First-principles data

- (100)-oriented ScNbSi2 surface [Pmn21, No. 31], 3.7 Å film: PET-OMat-S (machine-learned potential) surface energy 1.70 J/m²
- (100)-oriented ordered Hf0.5Ti0.5O2 surface [P21, No. 4], 9.9 Å film: PBE surface energy 1.22 J/m²
- (110)-oriented TiSnS4 surface [Imma, No. 74], 5.0 Å film: PBEsol surface energy 0.36 J/m²
- (100)-oriented Sc3In2AlN6 surface [C2/m, No. 12], 6.8 Å film: PBE surface energy 0.74 J/m²
- (11-20)-oriented ordered GaP0.2As0.8 surface [R3m, No. 160], 4.0 Å film: PBEsol surface energy 0.58 J/m²
- IrPdGe [P4/nmm], (100) surface, 9.7 Å film: r2SCAN (remark: doubtful: it includes the strain energy of another functional's geometry) surface energy 1.52 J/m²
- (110)-oriented zinc-blende gallium phosphide surface [F-43m, No. 216], 11.5 Å film: LDA surface energy 0.98 J/m² [experimental value: surface energy = 1.5 J/m² (single crystal, (110) face, indentation bend fracture)]
- (11-20)-oriented Zn2PI surface [P3m1, No. 156], 8.1 Å film: PBEsol surface energy 0.32 J/m²
- δ′-NbN [P63/mmc], (10-10) surface, 7.7 Å film: PBEsol (remark: doubtful: it includes the strain energy of another functional's geometry) surface energy 2.51 J/m²
- (100)-oriented ordered Sn0.5Ge0.5O2 surface [Cmmm, No. 65], 9.7 Å film: rigid-ion Morse (force field) surface energy 2.15 J/m²
- (11-20)-oriented CaAl2Ge2 surface [P-3m1, No. 164], 6.3 Å film: revPBE+D3(BJ) (remark: doubtful: it includes the strain energy of another functional's geometry) surface energy 1.22 J/m²
- (010)-oriented ordered Ta0.5Nb0.5WO4 surface [Cmmm, No. 65], 3.5 Å film: LDA surface energy 1.69 J/m²